Formula & Space group & Case & Functional & Remark & Result \\
\hline
diamond cubic elemental silicon & #227 & $\mathrm{Fe_{Si}}$ defect, 1 × 10²⁰ cm⁻³ defects in the -1 charge state, 1 unpaired electron each, excluding scattering by free carriers & r²SCAN + T-matrix and Boltzmann transport & this method missed its lab check on dopants that give free carriers; leaves out scattering by the defect's spin or reorientation; rough, as its electronic state depends on the k-points & k$_L$ (T = 200 K) 48.0 W/(m K); k$_L$ (T = 400 K) 35.6 W/(m K); k$_L$ (T = 600 K) 28.0 W/(m K) \\
gas-phase dissociative electron attachment e⁻ + InCl(OtBu) → InCl + OtBu⁻ & - & - & PBE0-D3(BJ)//ωB97X-D3(BJ) & not checked against measurements & thermodynamic threshold energy at 0 K -0.54 eV \\
2H-WS2 & P63/mmc & Li on W's site & HSE06 hybrid DFT & this charge state isn't settled & shortest Li–S separation, defect charge 0 2.45 Å; displacement of Li from the lattice site in charge state 0 0.01 Å; shortest Li–S separation, defect charge -1 2.44 Å; displacement of Li from the lattice site in charge state -1 0.02 Å; shortest Li–S separation, defect charge -2 2.44 Å; displacement of Li from the lattice site in charge state -2 0.05 Å \\
a-InGaZnO (In:Ga:Zn = 1:3:6) & - & Ga atom (bonded to 4 O at 1.80 to 1.91 Å), melt-quench model no. 1, without defects & LAK on r²SCAN geometries & such values missed their lab check; a learned potential made the glass & nuclear quadrupole coupling constant C_Q of ⁷¹Ga 16.3 MHz \\
4H-carborundum & - & interstitial lithium diffusion, path: the lowest for long-range travel within one plane, charge +1 & GGA-PBEsol & not checked against measurements & diffusion barrier 1.92 eV \\
InGaZnO$_4$ with an amorphous structure & - & In atom (bonded to 6 O; 2.97 Å from the defect) at interstitial H (charge -1; as a hydroxyl; nearest metals Zn at 2.5 Å, Ga at 2.6 Å, Ga at 2.6 Å, Zn at 2.7 Å and In at 3.0 Å) & r2SCAN meta-GGA & such values missed their lab check, which had only other elements; a learned potential made the glass; it may ionize in a larger cell; metals trap two of the electrons, and in HSE06 such forms are almost never as stable as charge +1; includes a lasting rearrangement of the glass & indium-115 quadrupolar coupling C_Q 186 MHz; asymmetry parameter η of the electric field gradient tensor 0.42 \\
substrate-free ZrO$_2$ film 10 cation layers thick, cut parallel to the ($\bar{1}$01) plane of the monoclinic P21/c crystal & - & clean slab & r²SCAN+rVV10 & not checked against measurements & vertical distance from cation layer 1 to cation layer 2, counted from the surface and averaged over the upper and lower faces 1.738 Å; vertical distance from cation layer 2 to cation layer 3, counted from the surface and averaged over the upper and lower faces 1.863 Å; vertical distance from cation layer 3 to cation layer 4, counted from the surface and averaged over the upper and lower faces 2.014 Å; vertical distance from cation layer 4 to cation layer 5, counted from the surface and averaged over the upper and lower faces 1.949 Å; vertical distance from cation layer 5 to cation layer 6, counted from the surface and averaged over the upper and lower faces 1.966 Å \\
[RuO$_4$](aq) + H$_2$O ⇌ [RuO$_4$(OH)]⁻(aq) + H⁺(aq) & - & - & ωB97M-V/SMD//B3LYP-D4 with no outer waters and a literature proton hydration energy & this method missed its lab check; the method's mean absolute error on like measurements is 4.1 log units & −log₁₀ K$_a$ (T = 25 °C) 22.1; standard Gibbs free energy change for the reaction at 25 °C 126.4 kJ/mol \\
a-InZnO (In:Zn = 1:1) & - & O atom (bonded to 1 In and 3 Zn at 1.95 to 2.11 Å), melt-quench model no. 3, without defects & LAK on r²SCAN geometries & such values missed their lab check; a learned potential made the glass & ¹⁷O NMR quadrupolar coupling parameter C_Q 2.74 MHz \\
the aqueous cleavage of the Si-Cl bond of Si(SiH3)3-Cl (a cluster model of silicon after a halogen's etch) by OH⁻ & - & 3 further explicit waters, etchant at 1 mol/L, direct path with no adduct & LC-ωPBE-D3(BJ)/SMD//B3LYP-D4 & this method missed its lab check; rough, as its top isn't a saddle & maximum Gibbs energy rise from the reactants or any minimum to a later transition state at 25 °C 45.9 kJ/mol; log₁₀(k$_{TST}$/s⁻¹) per bond (25 °C, [etchant] = 1 M) 4.8 \\
amorphous Ga-Zn oxide (Ga:Zn = 2:1) & - & O atom (bonded to 3 Ga; 2.47 Å from the defect) at interstitial H (charge -1; as H on metal; nearest metals Ga at 1.6 Å, Ga at 1.9 Å, Ga at 2.6 Å, Zn at 2.7 Å and Zn at 3.2 Å) & HSE06 on r²SCAN geometries & such values missed their lab check; a learned potential made the glass; usually not the lowest form at this charge & ¹⁷O NMR quadrupolar coupling parameter C_Q 5.74 MHz \\
wurtzite ZnO & P63mc & N on O's site next to a vacancy of O, charge -1, Cs symmetry, local vibrational mode: the 2nd highest of 3, mainly a stretch of Zn-N & r2SCAN meta-GGA & - & fractional contribution of the defect's nitrogen atom to the kinetic energy of the mode 0.83; fractional contribution to the mode kinetic energy from a Zn neighbour 1.92 Å away from the N of the defect 0.05; vibration angle of the defect's N atom with respect to the c-axis 86 degrees \\
bare NiAl(110) & - & reaction aniline → C6H6N* + H* (by C-H scission), 0.92 nm² cell & r²SCAN+rVV10 & this method missed its lab check on barriers & activation barrier relative to the adsorbed state 1.17 eV; E$_{TS}$ relative to the separated reactants 0.07 eV \\
amorphous Al$_2$O$_3$ with 7.2 OH/nm² & - & reaction O-H* + GaCl3 → O-GaCl2* + HCl at a full inhibitor layer of (dimethylamino)trimethylsilane (bound by SiMe3(NMe2) + H* → SiC3H9* + C2H7N; 2.7 per nm²), less one molecule per cell,, in-plane cell area 1.11 nm² & HSE06-D3(BJ)//r²SCAN+rVV10 & not checked against measurements; one patch of a glass that a learned potential made; the slab has a lower form & ΔE$_r$ for non-interacting reactants going to non-interacting products -1.30 eV \\
the Ta-terminated rock-salt TaN(111) / C11b MoSi2(110) junction & - & listed from the bottom up, matched at 7:3 surface cells, strained by up to 2.6%, each crystal's close-packed rows turned from the last one's by 19° & r2SCAN meta-GGA & this method missed its lab check; an idealized interface & work of adhesion of MoSi$_2$ on TaN 4.76 J/m² \\
Hf$_{0.5}$Zr$_{0.5}$O$_2$:Pb (Pca2₁, 3.12% cation-site substitution, 1.56% of O sites vacant for charge balance) & - & stress-free, Zr$_{16}$Hf$_{15}$PbO$_{63}$ SQS supercell, one configuration & r²SCAN+rVV10 & not checked against measurements & orientationally averaged ε$_∞$ 4.96 \\
adsorbate-free Al(111) & - & C atom (bonded to 3 H and C; one of 2 alike) of intact adsorbed acetylacetone (enol), at a coverage of 0.91/nm² & r²SCAN on r²SCAN+rVV10 geometries & - & ground-state partial charge on C from Bader analysis -0.03 e \\
an isolated pair of neutral H and Li atoms & - & lowest electronic state found, spin-unrestricted & scalar-relativistic Hartree-Fock & unlike r2SCAN's & number of excess majority-spin electrons at a distance of 0.4 Å 2 \\
β-Si3N4(0001) with 6.0 F and 6.0 NH per nm², after adsorbing 5.3 HF per nm² & - & reaction HF(g) → HF(surface, split or whole), 1.50 nm² cell & r²SCAN+rVV10 & not checked against measurements; a rebuilt layer, which a real surface needn't reach & ΔE$_r$ averaged over coverage from 0 to this value -1.01 eV; coverage-averaged reaction energy, 4.0 nm⁻² → this coverage -1.12 eV \\
Sb in place of one Ta atom 4.2 Å below the Si-terminated TaSi2(10-12) surface & - & - & rev-vdW-DF2 & metastable, as a structure with a displaced host atom lies lower & height h of Sb above the top atoms of the bare surface -3.89 Å; off-site relaxation distance of antimony 0.44 Å; distance between Sb and the closest Si atom 2.69 Å; distance between Sb and the closest Ta atom 2.90 Å; q$_{Bader}$(Sb) 0.07 e; maximum host-atom displacement Δr$_{max}$ 0.48 Å \\
NiO(100), bare before modification, with each of 2.9 O per nm² replaced by 2 Cl & - & 1.38 nm² slab cell & HSE06//r²SCAN+rVV10 & a rebuilt layer, which a real surface needn't reach & valence band maximum of the slab relative to vacuum -7.28 eV; absolute conduction band edge energy of the slab (vacuum scale) -4.44 eV \\
a free-standing (100) film of 8 cation layers cut from anatase (I41/amd) TiO2 & - & in-plane lattice relaxed, with areas as cut, bare & r²SCAN+rVV10 & not checked against measurements & ⟨M–O⟩ bond length of 2-coordinated surface O atoms 1.83 Å; ⟨q$_{Bader}$⟩ of surface O_2c -1.02 e; ⟨M–O⟩ bond length of 3-coordinated surface O atoms 1.99 Å; ⟨q$_{Bader}$⟩ of surface O_3c -1.24 e \\
Hf(OMe)4 adsorbed on TiN(111), with a full layer of NH in the places of the next N & - & associative (non-dissociative) adsorption at 1.08 nm⁻² & r²SCAN+rVV10 & an idealized termination & net QTAIM charge of the adsorbate -0.11 e; change in work function on adsorption (ΔΦ) 1.63 eV \\
bond scission step Si(CH$_3$)(OC(CF$_3$)(CHC(CF$_3$)(O)))(a) → SiOC(CF$_3$)(CHC(CF$_3$)(O))(a) + CH$_3$(a) on the Ru(0001) facet & - & - & optB88-vdW//rev-vdW-DF2 & not checked against measurements & reaction energy at infinite separation of the adsorbed species 0.42 eV \\